* gas-phase formation of the bare Be⁺ ion via e⁻ + Be(OH) → Be⁺ + OH + 2e⁻: PBE0-D3(BJ)//ωB97X-D3(BJ) (remark: not checked against measurements) thermodynamic energy threshold E_thr at 0 K 13.64 eV
* dissociative electron ionisation of an isolated CF3CHF molecule giving neutral C2HF3, F⁺ and 2 outgoing electrons, parent molecule: 1,2,2,2-tetrafluoroethyl radical: CCSD(T)//ωB97X-D3(BJ) (remark: not checked against measurements) thermodynamic energy threshold E_thr at 0 K 20.18 eV
* gas-phase dissociative ionization e⁻ + IrMeF → IrMe⁺ + F + 2 e⁻: ωB97M-V//ωB97X-D3(BJ) (remark: not checked against measurements; a ground state's spin is unsure) thermodynamic energy threshold E_thr at 0 K 12.37 eV
* gas-phase dissociative ionization e⁻ + SiMe3(OAc) → SiMe2(OAc)⁺ + CH3 + 2 e⁻: PBE0-D3(BJ)//ωB97X-D3(BJ) (remark: not checked against measurements) thermodynamic energy threshold E_thr at 0 K 9.08 eV
* the gas-phase ion-pair formation e⁻ + Al(CF3) → Al⁺ + CF3⁻ + e⁻: PBE0-D3(BJ)//ωB97X-D3(BJ) (remark: not checked against measurements) thermodynamic energy threshold E_thr at 0 K 7.44 eV
* e + AuCl(PH3) → Cl + Au(PH3)+ + 2e (dissociative ionization, gas phase): B2GP-PLYP-D3(BJ)//ωB97X-D3(BJ) (remark: not checked against measurements) thermodynamic energy threshold E_thr at 0 K 10.96 eV
* the gas-phase dissociative electron attachment e⁻ + GeMe3(O2CH) → GeMe3⁻ + O2CH: PBE0-D3(BJ)//ωB97X-D3(BJ) (remark: not checked against measurements) thermodynamic energy threshold E_thr at 0 K 3.27 eV
* gas-phase dissociative ionization e⁻ + SiH3Ph → SiH3 + Ph⁺ + 2 e⁻: ωB97M-V//ωB97X-D3(BJ) (remark: not checked against measurements) thermodynamic energy threshold E_thr at 0 K 12.28 eV
* the gas-phase ion-pair formation e⁻ + As(vinyl) → As⁻ + C2H3⁺ + e⁻: PBE0-D3(BJ)//ωB97X-D3(BJ) (remark: not checked against measurements) thermodynamic energy threshold E_thr at 0 K 10.83 eV
* gas-phase ion-pair formation e⁻ + Mo(CO)3(PMe3) → Mo(CO)3⁻ + PMe3⁺ + e⁻: r2SCAN-D4//ωB97X-D3(BJ) (remark: not checked against measurements) thermodynamic energy threshold E_thr at 0 K 7.96 eV
* the gas-phase dissociative electron attachment e⁻ + Al(SiCl3)Cl2 → AlCl2 + SiCl3⁻: ωB97M-V//ωB97X-D3(BJ) (remark: not checked against measurements) thermodynamic energy threshold E_thr at 0 K 0.03 eV
* the gas-phase dissociative ionization e⁻ + SnMe3(NSi2H6) → SnMe2(NSi2H6) + CH3⁺ + 2 e⁻: PBE0-D3(BJ)//ωB97X-D3(BJ) (remark: not checked against measurements) thermodynamic energy threshold E_thr at 0 K 12.87 eV